r2SCAN meta-GGA run on Sc6Cu2In (#71) finished: bulk modulus = 72 GPa
r2SCAN+rVV10 run on In4Se3S2 (#156) finished: bulk modulus = 32 GPa
r2SCAN+rVV10 run on NiIrSb6 (#12) finished: bulk modulus = 95 GPa
r2SCAN+rVV10 run on GeSi7 (#215) finished: bulk modulus = 96 GPa
r2SCAN+rVV10 run on Ba2NCl (#166) finished: bulk modulus = 47 GPa
r2SCAN+rVV10 run on ZrSe3 (P21/m) finished: bulk modulus = 38 GPa
r2SCAN meta-GGA run on Nb4W3 (#166) finished: bulk modulus = 233 GPa
r2SCAN+rVV10 run on K2Zn3S4 (#72) finished: bulk modulus = 36 GPa
r2SCAN meta-GGA run on Y3CBi (#221) finished: bulk modulus = 79 GPa
r2SCAN meta-GGA run on RbAg3Al2 (#191) finished: bulk modulus = 57 GPa
r2SCAN meta-GGA run on V2InC (P63/mmc) finished: bulk modulus = 166 GPa
r2SCAN+rVV10 run on Cs6MgTe4 (P63mc) finished: bulk modulus = 14 GPa
r2SCAN+rVV10 run on CdZnS2 (P-4m2) finished: bulk modulus = 71 GPa
r2SCAN+rVV10 run on AgAu (R-3m) finished: bulk modulus = 140 GPa
r2SCAN meta-GGA run on GdNi4Al (#65) finished: bulk modulus = 149 GPa
r2SCAN meta-GGA run on Sc5Pd2Ga5 (#71) finished: bulk modulus = 97 GPa
r2SCAN+rVV10 run on NbSe3 (P21/m) finished: bulk modulus = 45 GPa
r2SCAN meta-GGA run on TmNiIr (#74) finished: bulk modulus = 182 GPa
r2SCAN+rVV10 run on BeCN2 (#119) finished: bulk modulus = 129 GPa
r2SCAN+rVV10 run on Pd3S (Cmcm) finished: bulk modulus = 135 GPa
r2SCAN+rVV10 run on Y3GaN2 (P63/mmc) finished: bulk modulus = 116 GPa
r2SCAN+rVV10 run on Ba2GaTe4 (#14) finished: bulk modulus = 28 GPa
r2SCAN meta-GGA run on Sc6Pt5Ge (#10) finished: bulk modulus = 135 GPa
r2SCAN meta-GGA run on Nd2Ru3Pd (#166) finished: bulk modulus = 152 GPa